Simulation summary

clean AlSb(110), reaction Si2H6(g) → SiH3* + SiH3* (dissociative adsorption; SiH3 goes to the Sb atom and SiH3 to the Al atom) at two bonded surface atoms (bare Al and bare Sb), 1.61 nm² cell by rev-vdW-DF2//r2SCAN+rVV10 (remark: not checked against measurements) => adsorption energy before reaction (negative if bound) -0.60 eV, reaction energy (from the separated reactants to the product) -0.78 eV
Sn(NMe2)4 adsorbed on hydroxylated monoclinic HfO2(001), with 7.6 bridging OH per nm², coverage 0.95 per nm², reacted: SnC8H25N4 (with H from the surface, on Hf and O) by ωB97M-V//r2SCAN+rVV10 (remark: not checked against measurements; other products may be lower) => reactive adsorption energy from the gas (negative if exothermic) -2.54 eV
reaction PtF6(g) + 3 chd(g) → Pt(s) + 3 C6H6(g) + 6 HF(g), chd: 1,3-cyclohexadiene by ωB97M(2) with measured sublimation enthalpies (remark: the same calculation in ωB97M-V missed its lab check) => reaction enthalpy at 298 K -11.53 eV
Si–O bond scission by water in the low-k SiOCH cluster model Si(CH3)(OH)2–OH under aqueous conditions, neat H₂O, associative path, 3 added explicit H₂O by DLPNO-CCSD(T)/CBS//B3LYP-D4 plus ωB97M-V/SMD solvation (remark: this method missed its lab check) => Gibbs energy of the reactant complex relative to the separated reactants (25 °C) 13.3 kJ/mol, Gibbs energy of the intermediate relative to the separated reactants (adduct, 25 °C) 122.4 kJ/mol, Gibbs energy of the product complex relative to the separated reactants (25 °C) 13.3 kJ/mol
rutile GeO2 in P42/mnm, As on O's site, in the growth that favours it most, with chemical potentials relative to the elements of -0.07 eV for As and -2.7 eV for O by r2SCAN with HSE06 band edges (remark: an unsure finite-size correction; not checked against measurements) => formation energy with Fermi level at valence band top (charge +4) -2.59 eV
the aqueous cleavage of the Mo-O bond of MoO2(OH)-OMoO2OH (a cluster model of MoO3) by H3PO4, 4 further explicit waters, etchant at 1 mol/L, a path on which the metal first binds the new group by ωB97M-V/C-PCM//B3LYP-D4 (remark: this method missed its lab check; the metal has fewer neighbors than in many solids, so may react far more easily than its film; the metal may hold too few waters; ωB97M-V's barriers on metals are below measured ones; forms with a further bridge, which can be much lower, were left out) => Gibbs energy barrier at 25 °C (largest rise from the reactants or any minimum reached first) 58.2 kJ/mol, log10 of the Eyring rate per bond in s⁻¹ (25 °C, 1 mol/L of etchant) 2.6
a free-standing (011) film of 10 cation layers cut from polar orthorhombic (Pca21) ZrO2, polar axis c, bare by one-shot HSE06 on r2SCAN+rVV10 orbitals and geometries (remark: not checked against measurements; includes the effect of the field from its faces' net charge; it may have no barrier to the lower form; only metastable) => excess energy per surface area (mean of both faces, relative to the crystal) 1.726 J/m², energy relative to the bulk monoclinic (P21/c) phase 470.0 meV per cation
single Sn impurity in phosphosilicate glass at 1 P : 8 Si, total charge +1, EF halfway between the band edges, sample mean over cells with the metal at each cell's lowest-energy site by r2SCAN+rVV10 on r2SCAN geometries (remark: not checked against measurements; the glass is a bond-switching model) => solution energy (against bulk Sn) 1.72 eV, solution energy (against a free Sn atom) -1.66 eV
H2(ads) → 2 H(ads) on Al-terminated Al3Ta(110), I precoverage 6.5 nm⁻², slab cell with a surface area of 1.4 nm² by rev-vdW-DF2 (remark: not checked against measurements; the surface itself rearranges; the layer rearranges into a lower form than its reference; the layer has a lower arrangement that the search missed) => reaction energy (each species adsorbed separately) -0.25 eV
otherwise hydrogen-terminated Ge(001) 2x1 surface, reaction Ga(C2H5)2* → GaH(C2H5)* + C2H4(g) (β-hydride elimination; the group's β H atom goes to the Ga atom that bore the alkyl) at the two atoms of one dimer (Ge-Ga(C2H5)2 and Ge-H), in-plane supercell area 2.56 nm² by r2SCAN+rVV10 (remark: not checked against measurements) => reaction energy (to the separated products) 1.52 eV, reaction energy (to the adsorbed products, before desorption) 0.89 eV, desorption energy of the gaseous product 0.63 eV
amorphous Ga-Zn mixed oxide with a molar Ga-to-Zn ratio of 1:5, O atom (bonded to 1 Ga and 3 Zn; to 1 Ga and 2 Zn without the defect; 2.50 Å from the defect) at an O vacancy holding two H (charge +2; as one H on metal and a hydroxyl; the missing O was bonded to 1 Ga and 3 Zn; nearest metals Ga at 1.7 Å, Zn at 2.1 Å, Zn at 2.1 Å, Zn at 2.3 Å and Zn at 3.4 Å) by HSE06 on r2SCAN geometries (remark: such values missed their lab check; a learned potential made the glass) => quadrupole coupling C_Q of ¹⁷O -3.49 MHz
aqueous acid attack by H3O⁺ on cluster-modeled SiGe (SiH(GeH3)2-OH) with hydrolytic Si-O bond rupture, 3 additional explicit H₂O, etchant at 1 mol L⁻¹, associative reaction path by ωB97M-V/SMD//B3LYP-D4 (remark: this method missed its lab check; probably too high, as the hydronium must stay beside the bond) => Gibbs energy barrier at 25 °C (largest rise from the reactants or any minimum reached first) 54.3 kJ/mol, log10 of the Eyring rate per bond in s⁻¹ (25 °C, 1 mol/L of etchant) 3.3, log10 of the second-order Eyring rate constant per bond in L mol⁻¹ s⁻¹ (25 °C, dilute limit) 3.3
an intermediate of the gas-phase ligand exchange Ru(CH3)Cp(CO)2 + AlCl3 → Ru(CH3)Cl(CO)2 + AlCpCl2, singlet, with both the old and the new bonds by ωB97X-D3(BJ) => Al-C distance (bond that the reaction forms) 1.99 Å, Al-C Mayer bond order (bond that the reaction forms) 1.06
substitutional silver on an tungsten site in a-Ru46W28N26, avg. over sites by DFT (r2SCAN) (remark: not checked against measurements; a learned potential made the glass; some hops end in hardly any well; only 2 sites gave a value; sites were chosen for an easy hop of the host's atom) => barrier to hop into a neighbouring W vacancy 0.93 eV, activation energy of the vacancy hop relative to W's own (barrier difference less binding) -0.12 eV
H3PO4-mediated Ge–Si bond hydrolysis in Ge(OH)3–SiH3 (SiGe cluster model) in water, 1 M etchant, +3 explicit H2O, direct reaction, no adduct formed by LC-ωPBE-D3(BJ)/SMD//B3LYP-D4 (remark: this method missed its lab check; the change with temperature is unreliable; ωB97M-V's barriers for Ge and SiGe are far above those from measured etch rates) => log10 of the Eyring rate per bond in s⁻¹ (80 °C, 1 mol/L of etchant) -16.8, log10 of the Eyring rate per bond in s⁻¹ (160 °C, 1 mol/L of etchant) -13.2
β-SiC, vanadium at the silicon position, 3C polytype, charge 0, spin 1/2, about D2d symmetry, nucleus: C with 3 Si at 1.87 to 1.88 Å and 1 V at 1.96 Å, 1.96 Å from the atom with the most spin, mean of 4 alike by hybrid DFT (HSE06) => principal ¹³C hyperfine value (smallest in size) -17.5 MHz, principal ¹³C hyperfine value (middle in size) -19.2 MHz, principal ¹³C hyperfine value (largest in size) -20.9 MHz, core-polarization part of the isotropic ¹³C hyperfine coupling 3.75 MHz